According to HSE12, InSb-IV [Cmcm] has a density of states within about 0.4 eV of the Fermi level of 0.268 states/eV per atom. According to MACE-MPA-0 (machine-learned potential), the PtPd<sub>5</sub>Ag<sub>4</sub> (110) surface [P4/mmm] (5.9 Å film) has a surface energy of 1.2 J/m2. According to HSE06, the Nb<sub>2</sub>Cu<sub>3</sub>Al (10-10) surface [P6<sub>3</sub>/mmc] (12.8 Å film) (remark: doubtful: it includes the strain energy of another functional's geometry) has a surface energy of 2.0 J/m2. At the LDA level, Ti substituting for U in USbS [P4/nmm] (1 in 8) shows a density of states within about 0.4 eV of the Fermi level of 1.760 states/eV per atom, a spin polarisation near the Fermi level of 66.39 %, a net spin moment of the cell of 16.38 μB and a largest spin moment on one atom of 1.919 μB. At the HSE06 level, neutral iodine on the tellurium site in Cs<sub>2</sub>TeCl<sub>4</sub>I<sub>2</sub> [I4/mmm] (36-atom cell, from the pure elements) shows a formation energy of 3.0 eV. At the HSE06 level, AgZnPS<sub>2</sub>O<sub>2</sub> [C2] shows a calculated band gap of 3.3 eV. According to r2SCAN+SOC, the TaRh<sub>4</sub>Al<sub>5</sub> (110) surface [P4/mmm] (6.2 Å film) has a calculated band gap of 0.0 eV. At the r2SCAN level, a (110)-cut slab of MgTaPt<sub>2</sub> (about 12 Å thick, with In for the outermost Mg) shows a work function of 4.7 eV. According to SG4, the (101) surface of Sc5PtIn4 [P4/mmm] (9.6 Å film) has a density of states within about 0.2 eV of the Fermi level of 0.913 states/eV per atom. According to TM, MnB [Cmcm] has a density of states within about 0.4 eV of the Fermi level of 0.489 states/eV per atom, a spin polarisation near the Fermi level of 14.57 % and a largest spin moment on one atom of 1.946 μB. According to HSE06, the FeCN<sub>2</sub> (11-20) surface [P6<sub>3</sub>/mmc] (6.1 Å film) (remark: not the ground state; doubtful) has an ionization potential of 5.2 eV. According to r2SCAN-L, Pt<sub>4</sub>Ni<sub>4</sub>Ge<sub>5</sub>Si<sub>3</sub> [Cm] has a density of states within about 0.4 eV of the Fermi level of 0.325 states/eV per atom. At the LDA level, titanium substituting for antimony (site 1 of 4) in Ge<sub>2</sub>Sb<sub>4</sub>SeTe<sub>7</sub> [Cm] (1 in 12) shows a net spin moment of the cell of 0.999 μB and a largest spin moment on one atom of 0.878 μB. At the HSE06+D3(BJ) level, a sheet of NbMo2S2Se4 [Cm] (1 layer) shows a calculated band gap of 0.0 eV. At the r2SCAN level, a neutral native oxygen interstitial in Sr<sub>2</sub>HfPtO<sub>6</sub> [C2/m] (30-atom cell, from the pure elements) shows a formation energy of 1.5 eV. At the PBEsol+SOC level, the PdNi<sub>4</sub> (100) surface [C2/m] (10.8 Å film) shows a work function of 4.9 eV.